Calculated properties

We ran hybrid DFT (HSE06) on amorphous indium gallium zinc oxide with In:Ga:Zn = 3:2:1 (remark: a learned potential made the glass) and found that its In share of the HOMO is 3 %, its Ga share of the HOMO is 1 %, its Zn share of the HOMO is 8 % and its O share of the HOMO is 88 %.

We ran hybrid DFT (HSE06) on amorphous InGaZnO4 (cooled at 270 K/ps) (remark: a learned potential made the glass) and found that its In share of the HOMO is 2 %, its Ga share of the HOMO is 1 %, its Zn share of the HOMO is 13 % and its O share of the HOMO is 84 %.

We ran hybrid DFT (HSE06) on a-InGaO_x (In:Ga = 1:5) (remark: a learned potential made the glass) and found that its In share of the HOMO is 1 %, its Ga share of the HOMO is 4 % and its O share of the HOMO is 95 %.

When amorphous indium gallium zinc oxide with In:Ga:Zn = 2:1:2 is calculated with hybrid DFT (HSE06) (remark: a learned potential made the glass), the In share of the HOMO is 2 %, the Ga share of the HOMO is 1 %, the Zn share of the HOMO is 13 % and the O share of the HOMO is 85 %.

When a-InSnO_x (In:Sn = 9:1) is calculated with hybrid DFT (HSE06) (remark: a learned potential made the glass; not checked against measurements), the In share of the HOMO is 5 %, the Sn share of the HOMO is 0 % and the O share of the HOMO is 94 %.

We ran hybrid DFT (HSE06) on a-InZnO_x (In:Zn = 1:3) (remark: a learned potential made the glass) and found that its In share of the HOMO is 1 %, its Zn share of the HOMO is 19 % and its O share of the HOMO is 80 %.

We ran hybrid DFT (HSE06) on amorphous indium hafnium zinc oxide with In:Hf:Zn = 3:1:2 (remark: a learned potential made the glass; not checked against measurements) and found that its In share of the HOMO is 3 %, its Hf share of the HOMO is 1 %, its Zn share of the HOMO is 7 % and its O share of the HOMO is 89 %.